## Zr2N2Po (P21/m), temperature: 300
scattering in proportion to the density of states in r2SCAN with spin-orbit coupling results
Seebeck coefficient S at 300 K and zero doping for a scattering rate proportional to the density of states: 404 μV/K

## AlAsCs2LiP (P-1, no. 2)
r2SCAN+rVV10 results
net magnetization: 0.00 μB per atom

## P2Sb (P2/m, no. 10)
r2SCAN+rVV10 results
bulk modulus B0: 26 GPa

## In2O8Pb2Sr (P2_1/m, no. 11)
HSE06 hybrid DFT results
calculated smallest valence-to-conduction band separation at the same k-point: 1.39 eV

## MgB12C2 (Imma)
r2SCAN+rVV10 results
bulk modulus B0: 237 GPa

## CsCuSe3Th(021) (Cmcm, no. 63)
r2SCAN meta-GGA results
surface energy σ: 0.42 J m-2

## Be3O4Sr(10-10) (P-62c, no. 190)
r2SCAN meta-GGA results
surface energy σ: 1.29 J m-2

## CaNaO6TaZr (P2_1, no. 4)
HSE06 hybrid DFT results
calculated smallest valence-to-conduction band separation at the same k-point: 5.31 eV

## AuBi3Pd (Pm, no. 6)
r2SCAN+rVV10 results
ΔHf: -0.09 eV/atom

## Cu3Li3P2Se8 (I-43m, no. 217)
r2SCAN+rVV10 results
ΔHf: -0.48 eV/atom

## wurtzite AsGa
the study of doping limits (r2SCAN, against HSE06's band edges) results
p-type doping limit relative to the valence band maximum: -0.99 eV
n-type Fermi-level limit below EC: -0.25 eV

## Au5Ca6Sb (Immm, no. 71)
r2SCAN meta-GGA results
density ρ: 7.64 g/cc
energy relative to competing phases: 53 meV/atom
crystal binding energy relative to isolated atoms: 3.55 eV/atom
D(EF): 0.44 per eV per atom